PBEsol run on Si: silicon with 1 B added and 3 Si removed, in charge state −1, structure 716cf3 finished: ΔE vs. initial structure = -1.65 eV